Task: estimate the PET-OMat-S (machine-learned potential) result for the AlB2-type UB2 (10-11) surface (11.0 Å film).
Answer: specific surface energy 2.00 J/m2

Q: What does GGA-PBEsol give for the Ag2 Ga1 S3 (010) surface [Cc] (17.9 Å film)?
A: The specific surface energy is 0.47 J/m2.